Calculated properties

r2SCAN with HSE06 band edges gives Br on S's site in BiAl2S4 in P4/nnc a number of unpaired electrons in the +1 charge state of 0.00, a number of unpaired electrons in the 0 charge state of 1 and a number of unpaired electrons in the -1 charge state of 0.00. r2SCAN+rVV10 predicts that a self-trapped electron in Cd4ZnTe5 in R3m (remark: no self-trapped carrier was found) has a trapping energy of 0.00 eV.